DFT results

DFT (LDA) predicts that the (110) surface of AuInSn (F-43m) (4.7 Å film) (remark: doubtful) has a DOS within ~0.2 eV of EF of 0.581 states/eV per atom.

rev-vdW-DF2 gives a (100)-oriented surface of Hf3Zr2Ti2N7 (C2/m, monoclinic) (film thickness 9.8 Å) a DOS within ~0.2 eV of EF of 0.395 states/eV per atom.

TM gives β-tungsten monoboride (Cmcm, orthorhombic) a DOS within ~0.2 eV of EF of 0.399 states/eV per atom and an average electron speed at the Fermi level of 6.542 10⁵ m/s.

DFT-PBEsol gives Ru3GaAl2 (Cmmm) a bulk modulus of 224 GPa.

OFR2 predicts that niobium-site tungsten in L12 NbRu3 (Pm-3m, cubic) (1 out of 8) has a DOS within ~0.4 eV of EF of 1.072 states/eV per atom.

DFT-r2SCAN predicts that neutral antisite aluminum on the cobalt sublattice (site 1 of 3) in IrCo5Al2 (Amm2, orthorhombic) (relative to the pure elements, supercell of 32 atoms) (remark: doubtful: the cells may differ in a second way, such as a distortion that only some of them made, so their differences needn't come from the stated change) has a defect formation energy of -2.29 eV.

DFT (LDA) gives a neutral C vacancy in PbC2N2S2 (C2/c) (28-atom cell) (remark: doubtful) a calculated widest DOS gap near the Fermi level EF of 0.585 eV.

PET-OMat-S (machine-learned potential) predicts that neutral antisite tin on the niobium sublattice in NbSn2S6 (R-3, rhombohedral) (relative to the pure elements, supercell of 36 atoms) (remark: doubtful: it includes the strain energy of another functional's geometry) has a defect formation energy of 1.68 eV.